DFT results

Compound  Symmetry  Functional  Hole Fröhlich coupling constant  Fröhlich coupling constant αe
1T-platinum disulfide  P-3m1, trigonal  r2SCAN meta-GGA  0.068  0.051